Simulation summary

We ran OFR2 on the point defect V(S)⁰ (site 3 of 4) in pseudo-hollandite TlCr₅S₈ (28-atom cell) (remark: not the ground state) and found that its net spin moment of the cell is 32 μB and its largest spin moment on one atom is 3.379 μB.
We ran optB86b-vdW on the point defect Au(Mg) in cubic magnesium peroxide (1 in 16) and found that its net spin moment of the cell is 0.999 μB and its largest spin moment on one atom is 0.457 μB.
When the point defect Sn(Sb)⁰ in a sheet of SnBiSbTe₄ (28-atom cell) is calculated with r²SCAN+D3(BJ)-ATM, the net spin moment of the cell is 1 μB and the largest spin moment on one atom is 0.114 μB.
When the point defect V(Ge)⁰ in orthorhombic MnGeO₃ (manganese metagermanate) [Cmcm, orthorhombic] (30-atom cell) is calculated with r²SCAN-L (remark: not the ground state), the net spin moment of the cell is 26 μB and the largest spin moment on one atom is 4.528 μB.
We ran DFT (r2SCAN) on the point defect Bi(Cu) in delafossite ScCuO₂ [R-3m, rhombohedral] (1 in 7) and found that its net spin moment of the cell is 2 μB.
When the point defect Te(Br) (2-fold site) in rhombohedral KBr₃ (potassium tribromide) [R-3m, rhombohedral] (1 in 24) is calculated with hybrid DFT (HSE06), the net spin moment of the cell is 1 μB and the largest spin moment on one atom is 0.523 μB.
When Fe substituting for Ir (site 2 of 2) in RuIr3 [I4/mmm] (1 in 24) is calculated with r²SCAN+rVV10 (remark: doubtful), the net spin moment of the cell is 2.912 μB.
When the point defect V(Sb)⁰ in orthorhombic ordered InAs₀.₅Sb₀.₅ [Pmc2₁, orthorhombic] (32-atom cell) is calculated with TM (remark: doubtful: the moment doesn't fit the electron count, so bands are partly filled on this k-mesh), the net spin moment of the cell is 0.747 μB and the largest spin moment on one atom is 0.129 μB.
When a neutral Se interstitial in NaCr5Se8 [C2/m] (28-atom cell) is calculated with SCAN+rVV10, the net spin moment of the cell is 30 μB and the largest spin moment on one atom is 3.183 μB.
When the point defect V(Cd)⁰ (next to 3 S and 1 Te) in monoclinic Cd₄HgS₃Te₂ [Cm, monoclinic] (30-atom cell) is calculated with PBEsol+D3 (remark: doubtful), the net spin moment of the cell is 0.012 μB.
When Te substituting for P in SnPS3 [P21/c] (1 in 8) is calculated with DFT-PBEsol, the net spin moment of the cell is 1 μB and the largest spin moment on one atom is 0.249 μB.
When the point defect V(Sc)⁰ (site 2 of 2) in monoclinic YSc₄AlN₆ [C2/m, monoclinic] (36-atom cell) is calculated with BEEF-vdW (remark: doubtful), the net spin moment of the cell is 0.939 μB.
We ran DFT (LDA) on the point defect Ta(Ti) in monoclinic TiAl₂Cl₈ [C2/c, monoclinic] (1 in 4) and found that its net spin moment of the cell is 9 μB and its largest spin moment on one atom is 1.809 μB.
When the point defect Bi(Te) in rhombohedral K₃TaSeTe₃ [R3m, rhombohedral] (1 in 12) is calculated with rMS-RPBEl, the net spin moment of the cell is 0.999 μB and the largest spin moment on one atom is 0.291 μB.
When the point defect Ga(Ti) in ordered inverse spinel zinc orthotitanate (1 in 4) is calculated with DFT-PBEsol (remark: doubtful), the net spin moment of the cell is 0.112 μB and the largest spin moment on one atom is 0.026 μB.
We ran AK13 on the point defect V(S)⁰ (site 3 of 3) in rhombohedral WMoS₃Te [R3m, rhombohedral] (24-atom cell) and found that its net spin moment of the cell is 0.000 μB and its largest spin moment on one atom is 0.000 μB.